Computed values

Mg2Pb2AsP3 in C2 was studied in r2SCAN+rVV10, where its largest principal value of the r2SCAN BTE lattice thermal conductivity tensor at 300 K equals 9.19 W m⁻¹ K⁻¹.
Within r2SCANh, HgAg$_2$GeSe$_4$ in I-4 is found to have a computed bandgap energy of 0.81 eV.
Within Eliashberg theory (on r2SCAN's linear response, with PBEsol's spin-orbit correction), NaPb7 in Fm-3m is found to have a clean-limit coherence length (r2SCAN, with any SOC correction) of 33 nm, an electron–phonon coupling constant times mean square phonon energy of 51.7 meV² and a logarithmic average phonon frequency ω$_{log}$ in r2SCAN, including any spin-orbit correction of 4.5 meV.
stannite-type HgCu$_2$GeTe$_4$ (temperature: 300, mass of: Hg, mass: 65.0) was studied in Boltzmann equation in r2SCAN, with Hg's mass set to 65 (remark: without scattering by electrons), where its average lattice thermal conductivity at 300 K (BTE, r2SCAN) with the atomic mass of one element changed equals 4.53 W m⁻¹ K⁻¹, its largest eigenvalue of κ$_{lat}$ (r2SCAN, phonon BTE, T = 300 K, one element's mass altered) equals 4.86 W m⁻¹ K⁻¹, its lowest directional κ$_L$ at 300 K (r2SCAN, phonon BTE, mass of one element altered) equals 3.87 W m⁻¹ K⁻¹, its lattice thermal conductivity anisotropy κ$_{max}$/κ$_{min}$ at 300 K with one element's mass changed (BTE, r2SCAN) equals 1.26, its direction-averaged κ$_L$ at 300 K without isotope scattering (r2SCAN phonon BTE, modified atomic mass for one element) equals 4.59 W m⁻¹ K⁻¹ and its r2SCAN phonon thermal conductivity in the a direction at 300 K from Boltzmann transport theory with one element's mass artificially altered equals 4.86 W m⁻¹ K⁻¹.
Within r2SCAN+U+rVV10, CuC2S2O6F6 in P-1 is found to have a net magnetic moment μ of 0.00 μB per atom.
Within r²SCAN, a (21-30) slab of La$_3$CSb in P6$_3$/mmc is found to have a work function φ of 2.85 eV.
Hf4N in Cmce was studied in r2SCAN+rVV10, where its density ρ equals 13.21 g/cm³, its decomposition energy ΔE$_d$ (compound minus competing phases) equals 4 meV per atom, its cohesive energy E$_c$ equals 7.23 eV/atom and its N(E$_F$) equals 0.44 per eV per atom.
BiSc$_2$Se in R-3m was studied in vdW-DF-cx, where its density ρ equals 6.86 g/cm³, its decomposition energy ΔE$_d$ (compound minus competing phases) equals 39 meV per atom and its N(E$_F$) equals 0.53 per eV per atom.
WTi$_3$ in P2$_1$/m was studied in r²SCAN, where its modulus of rigidity equals 48 GPa and its Young modulus equals 128 GPa.
Within optB86b-vdW, PbBiS2F in P4/nmm is found to have a density ρ of 7.30 g/cm³ and a decomposition energy ΔE$_d$ (compound minus competing phases) of 12 meV per atom.
Within AMSET without the carriers' screening of phonons (r2SCAN's bands fitted to HSE06's, with spin-orbit coupling), Zn$_2$SeS in P-4m2 is found to have a fraction of hole scattering due to polar phonons in the pure crystal at 900 K of 94 %, a p-type power factor anisotropy at 900 K (AMSET, best-axis peak over worst-axis value at the same doping) of 1.3, a p-type PF_max (AMSET, best axis, 900 K) of 18.3 μW/(cm K²), a hole conductivity σ$_p$ from AMSET (10¹⁹ holes/cm³, 900 K) of 11 S/cm and an AMSET-calculated mobility at 900 K for a hole concentration of 10¹⁹ cm⁻³ of 7 cm² V⁻¹ s⁻¹.
Within r2SCAN+rVV10, the (110) surface of RbSF5 in Pnma is found to have a specific surface energy of 0.21 J/m^2.